Within rev-vdW-DF2, the reaction SiBr3CH3* → SiBr2CH3* + Br* on Si-terminated ZrSi2(021) (axes c < a < b) (remark: this method missed its lab check; the saddle is mainly another motion than the bond's breaking) is found to have an activation barrier from the adsorbed reactant of 0.17 eV and an energy of the transition state relative to the gas-phase reactant of -0.34 eV. a shorted capacitor of tetragonal (P4mm) PbZr0.5Ti0.5O3 (001) between SrO-ended SrVO3(001) electrodes (17 cation planes thick, ending in (Zr,Ti)O2, ordered alloy, cubic perovskite SrVO3 strained to fit the film, abrupt single-domain model) was studied in r2SCAN+rVV10 (remark: not checked against measurements; carriers spilled into the film in r2SCAN+rVV10, so barriers and fields reflect a pinned band edge, not the interface), where its out-of-plane zero-field polarization of the structure in the film's middle equals 68.2 μC/cm². Within HSE06 on r2SCAN geometries, an O atom (bonded to 2 Ga and 1 Zn; 3.12 Å from the defect) at an O vacancy (charge +2; the missing O was bonded to 1 Ga and 2 Zn; nearest metals Ga at 2.2 Å, Zn at 2.4 Å, Zn at 2.6 Å, Ga at 3.2 Å and Ga at 3.5 Å) in a-In–Ga–Zn–O with cation ratio In:Ga:Zn = 1:4:1 (remark: such values missed their lab check; a learned potential made the glass; includes a lasting rearrangement of the glass) is found to have a quadrupole coupling C_Q of ¹⁷O of 6.75 MHz. Within binary-encounter-Bethe (BEB) theory on Hartree-Fock orbitals with an ωB97M-V threshold, gaseous Pd(MeCp)(allyl) (name: (allyl)(methylcyclopentadienyl)palladium) (remark: not checked against measurements) is found to have a peak total electron-impact ionization cross section of 26.3 Å² and an electron energy at the peak of the ionization cross section of 76 eV. The etch step (*Ge)GeF3 → *GeF + GeF2(g) (GeF2 leaving; once the site has reacted with 2 HF) on Ge(110), with one H on each top Ge atom (1.36 nm² cell) was studied in transition-state theory on rev-vdW-DF2//r2SCAN+rVV10 (remark: r2SCAN+rVV10 missed its lab check on barriers), where its log10 of the rate constant of crossing the barrier in s⁻¹ (25 °C) equals 6.1, its log10 of the rate constant of crossing the barrier in s⁻¹ (250 °C) equals 9.2 and its log10 of the rate constant of crossing the barrier in s⁻¹ (600 °C) equals 10.9. Within HSE06, the W_Hf-Vac_O associate in ordered Hf0.5Zr0.5O2 [Pc, #7] (polar orthorhombic phase, Hf and Zr in alternate (001) planes, charge -1, spin 1/2, on the O site with 1 Hf and 2 Zr at a mean 2.11 Å, about C1 symmetry, nucleus: Zr with 7 O at 2.03 to 2.32 Å, 3.44 Å from the atom with the most spin) (remark: hardly checked against measurements for such a metal; this charge is never the stable one; the ground state is unsure; the isotropic part is numerically unsure by about 3 MHz; the isotropic part lacks core polarization) is found to have a principal ⁹¹Zr hyperfine value (smallest in size) of -6.48 MHz, a principal ⁹¹Zr hyperfine value (middle in size) of -7.41 MHz and a principal ⁹¹Zr hyperfine value (largest in size) of -7.76 MHz. Within ωB97M-V//ωB97X-D3(BJ), the gas-phase dissociation RhCp(vtms)(CO)⁻ → RhCp(vtms)⁻ (rearranged) + CO (vtms: vinyltrimethylsilane) (remark: not checked against measurements; far from the other functionals) is found to have a dissociation energy at 0 K of 0.83 eV. Within r2SCAN+rVV10 on rev-vdW-DF2 geometries, an ordered monolayer of the phosphonic acid C10H6F17O3P (R-PO(OH)2 → RPO3H* + H*, R = 1H,1H,2H,2H-perfluorodecyl, H* on a surface anion) on bare tetragonal SrTiO3(001), TiO2-ended (1.65 molecules/nm², 1 per cell) (remark: this kind of calculation missed its lab check; such changes were mostly too negative) is found to have a change in work function on coating (the step in the vacuum level, with no band bending) of -0.56 eV. the decomposition of surface-bound (CH3)3CNH2 to surface-bound CH3C(CH2)(CH3)NH2 and H on Ru(0001) with 2.0 coadsorbed CH2CHCHCH2 per nm² (in-plane cell area 1.02 nm²) was studied in r2SCAN+rVV10//rev-vdW-DF2 (remark: the same calculation in rev-vdW-DF2 missed its lab check on clean surfaces' barriers; any barrier to entering the layer is left out), where its energy of the transition state relative to the gas-phase reactant equals -0.48 eV. Within rev-vdW-DF2//r2SCAN+rVV10, the reaction HI(g) → I(surface) + 1/2 H2(g) on clean (2×2) adatom-reconstructed Si(111) surface, with rest atoms, after uptake of 3.9 I atoms/nm² (surface area of 1.53 nm² per cell) (remark: r2SCAN+rVV10 missed its lab check on metals; a rebuilt layer, which a real surface needn't reach) is found to have a mean reaction energy (from zero up to this coverage) of -1.85 eV. The point defect Fe_Ti in rutile titanium dioxide (growth conditions chosen to minimise the dopant's formation energy, chemical potentials of -2.59 eV (Fe) and -7.76 eV (Ti) referenced to the elements) was studied in r2SCAN with HSE06 band edges (remark: not checked against measurements), where its formation energy with Fermi level at valence band top (charge +3) equals -0.42 eV, its formation energy with Fermi level at valence band top (charge +1) equals 0.07 eV, its formation energy with Fermi level at valence band top (charge 0) equals 1.02 eV, its formation energy with Fermi level at valence band top (charge -1) equals 2.17 eV, its formation energy with Fermi level at valence band top (charge -2) equals 4.75 eV and its formation energy with Fermi level in mid gap equals 0.48 eV. *CH3N(CH3)CH2CH2NCH2 → *CH3N(CH3)CH2CH2NCH + *H on Ni2Al3(10-11) (Al-terminated) was studied in optB88-vdW//rev-vdW-DF2 (remark: the same calculation in rev-vdW-DF2 missed its lab check), where its activation barrier from the adsorbed reactant equals 0.71 eV and its energy of the transition state relative to the gas-phase reactant equals -2.53 eV. Within RPBE//rev-vdW-DF2, the decomposition of surface-bound NH3 to surface-bound NH2 and H on Ir(111) with 7.8 coadsorbed CO per nm² (in-plane cell area 1.03 nm²) (remark: the layer rearranges into a higher form than its reference, and a lower one may exist) is found to have an activation barrier from the adsorbed reactant of 1.50 eV, a reverse activation barrier from the separately adsorbed products of 0.96 eV, an energy of the transition state relative to the gas-phase reactant of 1.42 eV and an energy of the transition state less that on the clean surface, both relative to the gas of 0.78 eV. Within HSE06 on r2SCAN geometries, an O atom (bonded to 3 In; 2.66 Å from the defect) at interstitial H (charge +1; as a hydroxyl; nearest metals Zn at 2.5 Å, In at 2.6 Å, In at 2.6 Å, In at 3.0 Å and Zn at 3.2 Å) in a-InZnO (In:Zn = 5:1) (remark: such values missed their lab check; a learned potential made the glass) is found to have a quadrupole coupling C_Q of ¹⁷O of 5.42 MHz. HNMe2 adsorbed on fluorinated MgO(111), with 13.1 bridging F per nm² (coverage 1.09 per nm², intact) was studied in r2SCAN+rVV10, where its shortest nonbonded distance from adsorbate N to surface Mg equals 3.00 Å. Within r²SCAN, Fe dissolved in tetragonal Nb4N3 [I4/mmm, #139] (chemical-potential range limited by precipitation of the pure elements or by vacancies forming spontaneously, without other compounds as competing phases) (remark: not checked against measurements) is found to have an equilibrium activation energy of diffusion as an interstitial, from its most stable site (Nb-rich) of 4.65 eV and an equilibrium activation energy of diffusion as an interstitial, from its most stable site (N-rich) of 6.28 eV.